First-principles data

Q: What does DFT (LDA) give for a (100)-oriented orthorhombic TaRh2 surface (Cmmm) (7.8 Å slab)?
A: The work function is 4.58 eV.

Task: estimate the DFT-r2SCAN result for a (100)-oriented monoclinic Ti2Ru3Ni2Al3 surface (C2/m) (11.9 Å slab).
Answer: work function 3.73 eV

Q: What does DFT-PBEsol give for a (010)-oriented orthorhombic Sr3InAlSi2 surface (Imm2) (7.2 Å slab)?
A: The work function is 3.25 eV.

Q: What does r²SCAN+SOC give for a (010)-oriented orthorhombic Ru3GaAl2 surface (Cmmm) (19.0 Å slab)?
A: The work function is 4.81 eV.

Task: estimate the optPBE-vdW result for the (100) surface of HfRh2Al5 (I4/mmm) (4.1 Å film).
Answer: work function 4.46 eV

Task: estimate the WC result for a (10-10)-oriented hexagonal ScAu5 surface (P-62m) (4.3 Å slab).
Answer: work function 4.89 eV

Task: estimate the DFT-PBEsol result for the (110) surface of TiW3 (Fm-3m) (8.9 Å film).
Answer: work function 4.79 eV

Task: estimate the DFT-r2SCAN result for a (10-10)-oriented trigonal IrPt2 surface (P-3m1) (21.5 Å slab).
Answer: work function 5.53 eV

Task: estimate the HSE06+D3(BJ) result for a freestanding sheet of hexagonal Ni2PTe2 (P63/mmc) (thickness 1 layer).
Answer: work function 4.40 eV

Task: estimate the DFT-PBEsol result for a (110)-cut slab of La4Sc (~8 Å thick ({100} of the parent cubic lattice), outermost La replaced by Y).
Answer: work function 2.94 eV

Q: What does r²SCAN+SOC give for a (100)-oriented monoclinic La2PdZn surface (P21/m) (11.1 Å slab)?
A: The work function is 2.65 eV.

Task: estimate the DFT-PBEsol result for a (010)-oriented orthorhombic Co4Ni surface (Immm) (7.0 Å slab).
Answer: work function 4.82 eV

Task: estimate the HISS result for the (010) surface of Ir5RhAl6 (Cmmm) (6.3 Å film) (remark: doubtful).
Answer: work function 5.03 eV

Task: estimate the DFT (LDA) result for a (001)-cut slab of ScNiAl2 (~13 Å thick, outermost Al replaced by Ga).
Answer: work function 4.45 eV

Q: What does BLYP give for a (100) film of Nb8V2Mo (about 8 Å thick (on the ordered crystal's own axes))?
A: The work function is 3.66 eV.

Q: What does HISS give for a (10-10)-oriented hexagonal PdAg3 surface (P63/mmc) (9.8 Å slab)?
A: The work function is 4.40 eV.

Task: estimate the HSEsol result for a (100)-oriented tetragonal Ti2CuH2 surface (I4/mmm) (4.7 Å slab).
Answer: work function 3.47 eV

Q: What does r²SCAN+SOC give for a (11-20)-oriented beta-niobium hemicarbide surface (P-31m) (10.8 Å slab)?
A: The work function is 3.26 eV.

Task: estimate the DFT-r2SCAN result for Al at the Sn position in a sheet of SnPtSe4 (Al doping level: 25%).
Answer: work function 6.04 eV

Task: estimate the HSE03 result for the (10-10) surface of Sr2Ni3 (P-3m1) (7.0 Å film).
Answer: work function 2.81 eV

Q: What does DFT (LDA) give for a (100)-cut slab of VRh8 (~8 Å thick ({110} of the parent cubic lattice), outermost Rh replaced by Ni) (remark: doubtful)?
A: The work function is 4.51 eV.

Q: What does DFT-PBEsol give for the (100) surface of Zr2Sn (P4/nmm) (4.1 Å film)?
A: The work function is 3.85 eV.

Q: What does DFT (LDA) give for the (001) surface of ZrTiN2 (I41/amd) (10.9 Å film)?
A: The work function is 2.82 eV.

Task: estimate the DFT-r2SCAN result for the (110) surface of PtAgCu2 (P4/mmm) (5.9 Å film).
Answer: work function 4.88 eV